Calculated properties

Q: What does HSE06 give for the As(Ga)-B(Ga) associate in ZB gallium monoarsenide (charge +1, spin 1/2, about Cs symmetry, nucleus: As with 1 As at 2.49 Å and 3 Ga at 2.49 Å, 4.15 Å from the atom with the most spin, mean of 2 alike) (remark: the isotropic part lacks core polarization; in a test radical the isotropic part was over 25% off the all-electron value)?
A: The ⁷⁵As A-tensor principal value closest to zero is 7.64 MHz, the ⁷⁵As A-tensor principal value (second largest in magnitude) is 8.18 MHz and the ⁷⁵As hyperfine principal component A_zz (largest in magnitude) is 89.3 MHz.